First-principles data

PBE+D3(BJ) run on BiSb3Te6 (Cm, No. 8), two-dimensional crystal, number of layers: 1 finished: conduction band minimum below the vacuum level = 4.20 eV
PBE+D3(BJ) run on Ga6SeS5 (Cm, No. 8), two-dimensional crystal, thickness of 2 layers (remark: doubtful) finished: conduction band minimum below the vacuum level = 4.09 eV
PBE run on sodium carbide (NaC) (I41/acd, No. 142), (110) surface plane, 7.1 Å thin film finished: conduction band minimum below the vacuum level = 1.56 eV
PBEsol run on ordered Mg0.5Zn0.5O (P3m1, No. 156), (11-20) surface plane, 4.9 Å thin film finished: conduction band minimum below the vacuum level = 3.49 eV